Simulation summary

## film of TaTe2 (20-1) on Nb (110)
r2SCAN+rVV10 results
W_sep: 1.81 J m⁻²
shortest film–substrate distance: 2.69 Å
contact potential difference: 0.21 eV

## ErSb/SiGe (110) contact
r²SCAN results
areal energy density of the interface: 0.96 J m⁻²

## Ni3W on amorphous ZrO2
r2SCAN with HSE06 band edges results
remark: a learned potential made the glass; doubtful
Schottky barrier height for holes: 3.572 eV

## BaAgP (10-12)/InAs (110) heterojunction
r2SCAN+rVV10 with HSE06 band edges results
valence-band offset (BaAgP minus InAs): 0.55 eV
conduction-band offset (BaAgP minus InAs): 1.00 eV

## YPt3/Si (110) contact
r²SCAN results
areal energy density of the interface: -0.83 J m⁻²

## B13C2 (01-15)/MgO (100) interface
r2SCAN+rVV10 with HSE06 band edges results
remark: this method failed a lab check: a barrier's change between two metals on one substrate
Schottky barrier height for electrons: 2.55 eV
Schottky barrier height for holes: 4.15 eV

## ZrNi on AlN(10-10)
r2SCAN with HSE06 band edges results
remark: this method failed its lab check
Schottky barrier height for electrons: 2.46 eV
Schottky barrier height for holes: 3.15 eV

## La (111)/YOF (0001) stack
r2SCAN+rVV10 results
separation between the metal and substrate slabs: 2.50 Å

## Hf2Cu/Si (110) contact
r2SCAN with HSE06 band edges results
remark: this method failed its lab check
Schottky barrier height for electrons: 0.32 eV
Schottky barrier height for holes: 0.80 eV

## Fd-3m MgAl2O4(111) on I41/amd SrCu2O2(100)
r2SCAN+rVV10 with HSE06 band edges results
valence-band offset (MgAl2O4 minus SrCu2O2): -1.55 eV
conduction-band offset (MgAl2O4 minus SrCu2O2): 2.63 eV

## NbRh3 (110)/B6As (10-11) interface
r2SCAN+rVV10 with HSE06 band edges results
remark: this method failed a lab check: a barrier's change between two metals on one substrate
Schottky barrier height for electrons: 1.66 eV
Schottky barrier height for holes: 1.73 eV

## film of SeO2 (100) on rhombohedral Al2O3 (11-23)
r2SCAN+rVV10 results
W_sep: 0.56 J m⁻²
shortest film–substrate distance: 1.87 Å
potential step due to the interface dipole: -1.58 eV

## film of Cu6Sn5 (100) on KTaO3 (110)
r2SCAN+rVV10 results
remark: this method failed a lab check: work of separation
W_sep: 0.69 J m⁻²

## film of Y2SiO5 (20-1) on Ta (110)
r2SCAN+rVV10 results
remark: an idealized interface; this method failed its lab check
reciprocal of the frozen-ion interface capacitance per unit area: -0.8 m²/F
frozen-ion interfacial contribution to the equivalent oxide thickness: -0.3 Å

## 1L MoS2 on a Sb (01-12) electrode
r2SCAN+rVV10 with HSE06 band edges results
remark: this method failed a lab check: a barrier's change between two contacts, against spectra
Schottky barrier height for electrons: 0.307 eV
Schottky barrier height for holes: 1.771 eV

## crystalline MoC gate electrode on a-Al2O3, with 4.5 interfacial O atoms per nm²
r²SCAN results
remark: a learned potential made the glass
Φ_m,vac (separated metal slab): 5.239 eV

## Cu (111)/SnO2-terminated BaSnO3 (001) stack
r2SCAN+rVV10 with HSE06 band edges results
Schottky barrier height for electrons: 0.08 eV

## Pd2Ga/β-Ga2O3 (001) contact
r²SCAN results
areal energy density of the interface: 1.66 J m⁻²

## P42/mnm TiO2(100) on R-3m LiCoO2(0001)
r2SCAN+rVV10 results
W_sep: 0.68 J m⁻²
shortest film–substrate distance: 1.92 Å
potential step due to the interface dipole: 3.00 eV

## F-43m CuCl(110) on P-4m2 Ga2AsP(100) [zincblende (110)], fit 3
r2SCAN+rVV10 with dielectric-dependent hybrid r2SCAN band edges results
remark: this method missed its lab check
valence-band offset (CuCl minus Ga2AsP): -0.53 eV
conduction-band offset (CuCl minus Ga2AsP): 0.67 eV

## O as an interstitial at the interface of Ge on Si(001), 0.84×10¹⁴ per cm²
r²SCAN results
remark: a nearly equal site gives another shift
segregation energy from bulk Si: -0.06 eV
segregation energy from bulk Ge: -1.74 eV
change in the band-edge discontinuities (Ge side minus Si side): 0.00 eV

## a-La0.7Al0.3O1.5/Ge
r²SCAN results
remark: a learned potential made the glass; this method failed its lab check
density ρ of the insulating film: 5.406 g cm⁻³
insulator's high-frequency relative permittivity ε_∞: 3.782

## P6/mmm ZrB2(10-11) on Im-3 CoSb3(110)
r2SCAN+rVV10 with HSE06 band edges results
remark: this method failed a lab check: a barrier's change between two metals on one substrate
Schottky barrier height for electrons: 0.54 eV
Schottky barrier height for holes: 0.25 eV

## WSTe on WSSe
HSE06 with r2SCAN's spin-orbit shift results
theoretical E_g(WSSe): 1.904 eV
theoretical E_g(WSTe): 1.649 eV